With PBEsol on HSE06 geometries, we obtain for Hf on Y's site next to interstitial H in cubic Y2O3 in Ia-3 (charge -1, spin 1/2, on the Y site with 6 O at a mean 2.28 Å, about C1 symmetry, nucleus: Y with 6 O at 2.27 to 2.36 Å, 3.81 Å from the atom with the most spin) (remark: hardly checked against measurements for such a metal; the orbital term is left out, and may be large; the isotropic part lacks core polarization) an isotropic HFCC of ⁸⁹Y of -37.4 MHz and an axial component b of the ⁸⁹Y hyperfine tensor (where A∥ = a + 2b) of -1.37 MHz.